DFT results

Q: What does DFT-PBEsol give for the band of the O-H stretch of hydrogen-bonded OH bonded to two Al (the higher in wavenumber of 2 such; one mode per cell) at the reacting site before the step O-H* + HfCl4 → O-HfCl3* + HCl on OH-terminated amorphous Al2O3 (7.2 OH nm⁻²) (computational cell 1.1 nm² in area) (remark: not checked against measurements; one small patch, and a learned potential made the glass; other bonds also changed, which the equation doesn't show)?
A: The infrared intensity (per cell, field normal to the surface) is 91 km/mol.

Task: estimate the HSE06-D3(BJ)//r2SCAN+rVV10 with a ωB97M-V cluster correction result for the etch step (*O)SiF3 + HF(g) + HF(g) → *OH + HF(g) + SiF4(g) (HF breaking the last Si-O back bond, with a second HF as the proton's relay; once the site has reacted with 2 HF) on α-quartz SiO2(10-10) with 7.6 vicinal silanols per nm² (simulation box with 1.31 nm² in-plane area) (remark: r2SCAN+rVV10 missed its lab check on barriers; a higher saddle may lie on the way; the saddle covers only a later part of the step).
Answer: activation barrier (from the adsorbed state) 1.61 eV and transition-state energy (relative to the separated reactants) 0.52 eV

Task: estimate the r2SCAN on HSE06 geometries result for a molybdenum-on-silicon substitution in 4H-SiC (4H polytype, charge +1, spin 1/2, on the quasi-cubic site of Si, about Cs symmetry, nucleus: Mo with 4 C at 1.97 to 2.01 Å, part of the defect and with the most spin) (remark: transition-metal guests' couplings missed their lab check; the orbital term is left out, and may be large).
Answer: isotropic ⁹⁵Mo hyperfine coupling a 52.9 MHz and axial ⁹⁵Mo hyperfine coupling b (A∥ = a + 2b) 22.7 MHz

Q: What does r2SCAN on r2SCAN+rVV10 geometries give for a free-standing (101) slab of polar orthorhombic (Pca21) HfO2 with 8 cation layers (c as the polar axis, 1 O removed from each side per 36 Å² cell, 2 Cl added for every O removed) (remark: not checked against measurements; it may have no barrier to the lower form; only metastable)?
A: The vacuum level at the polarization's positive face minus that at its negative face is -2.07 eV.

Task: estimate the PBEsol (partly with r2SCAN force constants) + T-matrix and Boltzmann transport result for a lanthanum-on-gallium substitution in alpha-Ga2O3 [R-3c] (uncharged defect, lanthanum relaxed away from the ideal site, mean over crystal directions) (remark: the same calculation in r2SCAN missed its lab check; the change in the bonds probably reaches beyond the atoms calculated).
Answer: threshold defect concentration (lowering the lattice thermal conductivity at 300 K by 10%) 4.4e+19 cm⁻³ and threshold defect concentration (lowering the lattice thermal conductivity at 300 K by 50%) 9.9e+20 cm⁻³

Task: estimate the r2SCAN on HSE06 geometries result for a hydrogen interstitial adjacent to a magnesium-on-boron substitution in c-BN (charge +1, spin 1/2, about Cs symmetry, nucleus: N with 4 B at 1.55 to 1.57 Å, 2.36 Å from the atom with the most spin, mean of 2 alike) (remark: probably depends on the cell's size).
Answer: quadrupole coupling eQVzz/h of ¹⁴N 0.31 MHz and net spin on the atom (in its Voronoi cell) 0.048 electrons

Q: What does PBE0-D3(BJ)//ωB97X-D3(BJ) give for gaseous Ni(C2H5)Cl?
A: The energy of the triplet relative to the singlet is -0.2 kJ/mol.

Q: What does hybrid DFT (HSE06) give for a gallium-on-magnesium substitution adjacent to a fluorine-on-oxygen substitution in MgO (charge +1, spin 1/2, about C4v symmetry, nucleus: Ga with 5 O at 1.94 to 2.15 Å, part of the defect and with the most spin) (remark: this charge is never the stable one; the isotropic part lacks core polarization)?
A: The principal ⁶⁹Ga hyperfine value (smallest in size) is 6221 MHz, the principal ⁶⁹Ga hyperfine value (middle in size) is 6221 MHz and the principal ⁶⁹Ga hyperfine value (largest in size) is 6358 MHz.

Task: estimate the r2SCAN with a full core hole result for an O atom (of a hydroxyl; neighbours In at 2.27 Å (which has 5 O), In at 2.39 Å (6 O), In at 2.43 Å (6 O); H at 0.976 Å; 0.98 Å from the defect) at interstitial H (charge +1; as a hydroxyl; nearest metals In at 2.4 Å, In at 2.5 Å, In at 2.6 Å, In at 2.8 Å and In at 3.3 Å) in amorphous oxide of In and Zn in the atomic ratio 5:1 (remark: such values missed their lab check; a learned potential made the glass).
Answer: shift of the onset of the O K-edge absorption (relative to the same atom without the defect) 1.85 eV and shift of the centroid of the O K-edge absorption (relative to the same atom without the defect) 0.57 eV

Task: estimate the r2SCAN+rVV10//rev-vdW-DF2 result for the decomposition of chemisorbed or physisorbed CH2CC to surface-bound CHCC and H on Co/Si-terminated CoSi2(110) (remark: not checked against measurements).
Answer: reaction energy (each species adsorbed separately) -0.14 eV

Q: What does r2SCAN with HSE06 band edges give for a fluorine interstitial in ordered AlSb0.125As0.875 [F-43m] (atomically ordered alloy) (remark: a lower state may be missing; a further charge may be stable)?
A: The highest stable charge is 1 e and the lowest stable charge is -1 e.

Q: What does DFT (r2SCAN) give for a phosphorus antisite on the indium site adjacent to a phosphorus antisite on the indium site in InP (charge -2, C1 symmetry, local vibrational mode: the 3rd highest of 10 found about its light atoms, mainly a stretch of P-P) (remark: further local modes may be missing)?
A: The share of the mode's kinetic energy (on the other of the defect's two P) is 0.49, the share of the mode's kinetic energy (on a P 2.23 Å from the defect's P) is 0.43, the share of the mode's kinetic energy (on a P 2.25 Å from the defect's P) is 0.05 and the angle of the motion from a ⟨111⟩ direction (for the other of the defect's two P) is 16 degrees.